Computed values

rhombohedral Sb (space group R-3m), Hf substituting for Sb, 1 in 54 by GGA-PBEsol → substitutional energy 0.7 eV
As2Se3 (space group C2/m), V substituting for As (3-fold site), 1 in 12 by r²SCAN+rVV10 → substitutional energy -1.3 eV
Cs2MoBr6 (space group Fm-3m), Se substituting for Br, 1 in 24 by GGA-PBEsol → substitutional energy 1.0 eV
PtSn₄S₈Se₂ (space group P3m1), Se-site Bi (next to 3 Pt), on 1 of 6 sublattice sites by PET-MAD-S 1.6+D3(BJ) (machine-learned potential) → substitutional energy 0.5 eV
Y3Ag2Al (space group P4/mmm), Zn substituting for Ag, 1 in 8 by r²SCAN → substitutional energy -0.1 eV
In₂CuAuTe₄ (space group I-42m), Au-site Hg, on 1 of 5 sublattice sites by HSE06 (remark: doubtful: it includes the strain energy of another functional's geometry) → substitutional energy 0.3 eV
IrZrHf₂N (space group Cmcm), Ir-site Sn, on 1 of 6 sublattice sites by HSE06 → substitutional energy 2.2 eV
Sc3ZnO (space group P63/m), F substituting for O, 1 in 6 by r²SCAN → substitutional energy 1.5 eV
KHgC2N2I (space group Cmcm), Ga substituting for Hg, 1 in 6 by SOGGA11 (remark: doubtful: it includes the strain energy of another functional's geometry) → substitutional energy 0.6 eV
Bi2MnNiO6 (space group P21/c), Sn substituting for Bi, 1 in 8 by HSE06 → substitutional energy -0.6 eV
Zn₃CuPt (space group C2/c), Cu-site Au, on 1 of 6 sublattice sites by vdW-DF2 (remark: doubtful: it includes the strain energy of another functional's geometry) → substitutional energy 0.0 eV
AlB2 (space group P6/mmm), Si substituting for Al, 1 in 8 by GGA-PBEsol → substitutional energy 1.7 eV
MoV₈Nb₃ (space group P3m1), Nb-site Zr (next to 4 Nb and 12 V), on 1 of 9 sublattice sites by r²SCAN → substitutional energy 0.5 eV
Bi₃In₃S₈ (space group R-3m), In-site Zn (6-fold site), on 1 of 6 sublattice sites by PET-OMAD-S (machine-learned potential) → substitutional energy 0.0 eV
IrNb (space group Pmma), Ir-site Ti (site 1 of 2), on 1 of 12 sublattice sites by GGA-PBEsol → substitutional energy 1.2 eV
Zr2SnSiTe2 (space group P-4m2), Hf substituting for Zr, 1 in 8 by SCAN (remark: doubtful: it includes the strain energy of another functional's geometry) → substitutional energy 0.6 eV